Calculated properties

ZrNbVN3 (space group P6322) | rSCAN | electronic density of states near the Fermi level (within about 0.4 eV) 0.403 states/eV per atom | near-EF spin polarization -23.15 % | maximum atom-resolved spin moment 1.330 Bohr magnetons
Al5Ti (space group P6_322) | AM05 | electronic density of states near the Fermi level (within about 0.4 eV) 0.751 states/eV per atom | maximum atom-resolved spin moment 0.000 Bohr magnetons
Ti4NbCo (space group P4/mmm) | DFT (LDA) | electronic density of states near the Fermi level (within about 0.4 eV) 1.226 states/eV per atom | maximum atom-resolved spin moment 0.000 Bohr magnetons
B4Al2PSb5 (space group P3m1) | PBEsol+SOC | electronic density of states near the Fermi level (within about 0.4 eV) 0.133 states/eV per atom